Simulation summary

## the reaction CuI* + H* → Cu* + HI* on Al/Cu-terminated θ-CuAl2(101)
harmonic transition-state theory on optB88-vdW//rev-vdW-DF2 results
remark: the same calculation in rev-vdW-DF2 missed its lab check on barriers; only an estimate, as no saddle converged
log₁₀(k1/s⁻¹), forward step, per site with θ = 1 for each adsorbed reactant, T = 200 °C: -4.6
log₁₀(k1/s⁻¹), forward step, per site with θ = 1 for each adsorbed reactant, T = 300 °C: -1.5
log₁₀(k1/s⁻¹), forward step, per site with θ = 1 for each adsorbed reactant, T = 400 °C: 0.6
lg(k_rev/s⁻¹) at 300 °C, site-normalised, unit coverages: 11.2

## amorphous Si2N2O with 1.7 NH2, 3.4 OH and 3.4 NH per nm², band of the O-H stretch of weakly hydrogen-bonded OH bonded to Si (one mode per cell), 1.2 nm² cell
PBEsol results
remark: not checked against measurements; one small patch, and a learned potential made the glass
IIR per cell (E ⊥ surface): 13 km/mol

## CH2C(O)CHCCH adsorbed on Al-terminated NiAl(100)
r2SCAN+rVV10//rev-vdW-DF2 results
remark: the same calculation in rev-vdW-DF2 missed its lab check
formation energy taking CH4(g), H2O(g) and H2(g) as reference states: 3.81 eV

## polar orthorhombic hafnium(IV) oxide (No. 29), native oxygen interstitial paired with a native oxygen interstitial, charge +1, spin 1/2, about C1 symmetry, nucleus: O with 3 Hf at 2.07 to 2.16 Å, 2.63 Å from the atom with the most spin
HSE06 results
remark: this charge is never the stable one; the electron may be partly the host's own
site-projected net spin of p character (PAW sphere): 0.016 electrons

## diamond-cubic germanium, cobalt at an interstitial site, defect charge +1, spin moment 2 μB, concentration 1·10²⁰ cm⁻³, neglecting scattering by free electrons and holes
r2SCAN + T-matrix and Boltzmann transport results
remark: this method missed its lab check on dopants that give free carriers; leaves out scattering by the defect's spin or reorientation
phonon thermal conductivity at 300 K including only the defect's force-constant perturbation and not its mass: 52.7 W/(m·K)

## near-interface Si vacancy in SiO2/Si(111), interface 2, 4.7 Å deep in Si, site with Si coordination number 4, μe at the VBM of Si, Si as the atomic reservoir
r²SCAN results
remark: one site in one model; a nearby site is lower; a lower state of another sort isn't counted; includes a wider rearrangement of the stack; its rebonding leaves an atom further out short of a bond; not converged with the cell's size; not checked against measurements
E^f (q = +2): 4.22 eV

## amorphous multicomponent oxide with In, Ga and Zn cations in a mole ratio of 1:3:6, Zn atom (bonded to 4 O; 3.30 Å from the defect) at interstitial H (charge +1; as a hydroxyl; nearest metals Zn at 2.2 Å, Zn at 2.4 Å, Ga at 2.4 Å, In at 2.7 Å and Zn at 2.8 Å)
HSE06 on r2SCAN geometries results
remark: such values missed their lab check; a learned potential made the glass
⁶⁷Zn quadrupole coupling C_Q (eQV_zz/h): -19.9 MHz

## Al(CH3)3/Rh(100)
RPBE//rev-vdW-DF2 results
remark: the same calculation in rev-vdW-DF2 missed its lab check
adsorption energy (negative values indicate binding): -0.78 eV
formation energy with Al(s), CH4(g) and H2(g) as reference states: 1.33 eV

## AlP (F-43m) with a substitutional tin concentration of 1.5×10²¹ cm⁻³ (6.25% of the aluminum sublattice), periodic dopants in charge state q = 0, undoped lattice parameters from r2SCAN, w/o SOC
LAK on r2SCAN geometries results
remark: not checked against measurements
band velocity at EF normalised to the undoped value after correction for band folding by the dopant array: 0.90
spectral weight retained by the unfolded band at EF: 82 %
Sn-projected weight of the band at EF: 17 %
projection of the pristine host band onto the atom the dopant replaces, at the Fermi surface: 3.6 %

## reaction Ti(CH3CH(CH3)O)3* → Ti(CH3CH(CH3)O)2* + CH3CH(CH3)O* on Si/Ti-terminated C54-TiSi2(131) (axes a < b < c)
harmonic transition-state theory on r2SCAN+rVV10//rev-vdW-DF2 results
remark: the same calculation in rev-vdW-DF2 missed its lab check on barriers; the barrier may be too low, as DFT didn't follow the whole path
base-10 logarithm of the forward reaction rate constant in s⁻¹ at 200 °C: -2.8
base-10 logarithm of the forward reaction rate constant in s⁻¹ at 300 °C: -0.1
base-10 logarithm of the forward reaction rate constant in s⁻¹ at 400 °C: 1.8
lg(k_rev/s⁻¹) at 300 °C, site-normalised, unit coverages: 2.0

## alpha-Al2O3 (R-3c), C on O's site next to N on O's site, in its lowest form at each charge
HSE06 results
remark: not checked against measurements
variation in defect formation energy with Fermi level at the top of the valence band, charge state -1, isotropic volume change of -1.5%: 182 meV
variation in defect formation energy with Fermi level at the top of the valence band, charge state -1, isotropic volume change of +1.5%: -184 meV
change in defect formation energy at -2% biaxial strain in the (001) plane for charge state -1, with the Fermi level at the VBM: 490 meV
change in defect formation energy at +2% biaxial strain in the (001) plane for charge state -1, with the Fermi level at the VBM: -692 meV
E_form(ε = -1%) − E_form(ε = 0), uniaxial σ ∥ [100], q = -1, EF = EV, lowest-energy orientation: 34 meV
E_form(ε = +1%) − E_form(ε = 0), uniaxial σ ∥ [100], q = -1, EF = EV, lowest-energy orientation: -158 meV

## amorphous In-Zn oxide (In:Zn = 2:1), In atom (bonded to 5 O; 2.96 Å from the defect) at interstitial H (charge -1; as a hydroxyl; nearest metals Zn at 2.4 Å, In at 2.5 Å, Zn at 2.8 Å, Zn at 2.8 Å and Zn at 2.9 Å)
HSE06 on r2SCAN geometries results
remark: such values missed their lab check, which had only other elements; a learned potential made the glass; it may ionize in a larger cell; metals trap two of the electrons, and in HSE06 such forms are almost never as stable as charge +1; includes a lasting rearrangement of the glass
¹¹⁵In NMR quadrupolar coupling parameter C_Q: -136 MHz

## zinc-blende SiGe, germanium monovacancy paired with oxygen at an interstitial site, ordered alloy, total magnetic moment 1 μB for q = -1 and 0 μB for q = -2
HISS + one-dimensional multiphonon theory with HSE06 coupling results
remark: the same atoms are lower as another defect; such values missed their lab check badly, and real capture can be far faster
σn (direct multiphonon, 300 K, q = -1): 1.4e-16 cm²

## hexagonal gallium mononitride, fluorine dopant on a nitrogen site paired with an indium dopant on a gallium site, charge +1, spin 1/2, about Cs symmetry, nucleus: Ga with 4 N at 1.93 to 1.97 Å, 5.52 Å from the atom with the most spin, mean of 2 alike
DD-PBE0 on HSE06 geometries results
remark: this charge is never the stable one; the isotropic part lacks core polarization
Fermi contact term for ⁶⁹Ga: 22.2 MHz
⁶⁹Ga anisotropic hyperfine parameter b (A∥ = a + 2b): 1.14 MHz

## C_i near the SiO2/4H-SiC(1-100) interface, d = 6.2 Å into 4H-SiC (interface 2), q = +2: 1 C + 2 Si bonded, q = -2: 4 Si bonded
HSE06 results
remark: one site in one model
total spin moment in charge state 0: 2 μB
distance from the C atom to its nearest bonded neighbour, C, charge state 0: 1.359 Å
intrinsic atomic orbital (IAO) partial charge of C in charge state 0: -0.64 e
largest local magnetic moment by Hirshfeld analysis, on C, charge state 0: 0.54 μB

## rutile tin(IV) oxide, cobalt dopant on a tin site, charge 0, spin 1/2, about D2h symmetry, nucleus: Sn with 6 O at 2.04 to 2.11 Å, 3.66 Å from the atom with the most spin, mean of 4 alike
HSE06 results
integrated spin magnetization in the atom's Voronoi volume: 0.000 electrons
integrated d spin density inside the atomic PAW sphere: -0.001 electrons

## P at the Σ9 (114)[1-10] symmetric tilt grain boundary in fcc Cu, one solute atom per 1.08 nm²
PBEsol results
remark: the same calculation in r2SCAN missed its lab check
min E_seg vs. substitutional solute in bulk Cu (E_seg < 0: segregation favored): -0.37 eV

## C-type yttrium sesquioxide, yttrium monovacancy, Y site, CN = 6 (O), d_avg = 2.28 Å, M = 1 μB (q = -2), 0 μB (q = -3)
HISS results
remark: one charge is never the lowest (negative U); such barriers missed their lab check, and real ones can be far lower
ΔEb for electron capture, q = -2 (classical, from potential energy curves along the configuration coordinate): 1.36 eV
Marcus electron-capture barrier, q = -2: 1.32 eV

## bond scission in Co(CO)3(NO)* to give Co(CO)3* and NO* on the CoSi(100) slab terminated by Co and Si and precovered with silicon at 13.7 atoms/nm², supercell area of 1.17 nm²
harmonic transition-state theory on optB88-vdW//rev-vdW-DF2 results
remark: the same calculation in rev-vdW-DF2 missed its lab check on clean surfaces' barriers; the surface itself rearranges; may be too fast, as any rise to the separated fragments isn't counted
log₁₀ of the surface reaction probability per collision from the gas phase at 300 °C: 0.0

## gas-phase ligand exchange NiCl2 + SiH3N(CH3)2 → Ni(N(CH3)2)Cl + SiH3Cl
ωB97M-V//ωB97X-D3(BJ) results
remark: not checked against measurements
enthalpy of reaction at 298 K: 20.4 kJ mol⁻¹
Gibbs free energy of the products relative to the reactants at 100 °C and 1 bar: 18.4 kJ mol⁻¹
Gibbs free energy of the products relative to the reactants at 200 °C and 1 bar: 17.8 kJ mol⁻¹
Gibbs free energy of the products relative to the reactants at 300 °C and 1 bar: 17.2 kJ mol⁻¹
Gibbs free energy of the products relative to the reactants at 400 °C and 1 bar: 16.7 kJ mol⁻¹

## bare (111) surface of cubic bixbyite In2O3, O atom (bonded to C, and to In of the surface) of intact adsorbed acetic acid, surface coverage 0.56 nm⁻²
PBEsol ΔSCF on r2SCAN+rVV10 geometries results
remark: at best metastable, as a reacted form is lower
EB(O 1s) (adsorbate-free surface E_vac = 0, calibrated to one experimental line): 535.35 eV
O 1s binding energy shift relative to the substrate peak: 0.24 eV

## Al(CH3)2Cl2* fragmentation step giving Al(CH3)Cl2* + CH3* on a RuAl(110) slab with an Al/Ru mixed termination
optB88-vdW//rev-vdW-DF2 results
remark: the same calculation in rev-vdW-DF2 missed its lab check; a bond is so stretched that an adsorbate may be little more than its pieces; further bonds break past the saddle
activation barrier relative to the adsorbed reactant: 0.05 eV

## m-zirconium(IV) oxide, germanium dopant on a zirconium site paired with a silicon dopant on a zirconium site, charge +1, spin 1/2, about C1 symmetry, nucleus: Zr with 7 O at 2.04 to 2.27 Å, 2.25 Å from the atom with the most spin
DD-PBE0 on HSE06 geometries results
integrated spin magnetization in the atom's Voronoi volume: -0.004 electrons

## a-InGaO (In:Ga = 1:1), O atom (bonded to 2 In and 1 Ga; 3.31 Å from the defect) at an O vacancy with one H 3.4 Å away (charge -1; as H on metal; the missing O was bonded to 3 In and 1 Ga; the metals nearest to the vacant site are In at 1.5 Å, In at 2.0 Å, Ga at 2.2 Å, In at 3.3 Å and Ga at 3.6 Å)
r²SCAN results
remark: not checked against measurements; a learned potential made the glass; metals trap two of the electrons, and in HSE06 such forms are almost never as stable as charge +1; without the cell's charged background, about 0.2 eV higher per unit of positive charge; with the core hole its sign may differ
initial-state O 1s core-level binding energy shift relative to the O average in the defect-free film: -0.44 eV
defect-induced initial-state shift in the O 1s binding energy of the same atom: -0.24 eV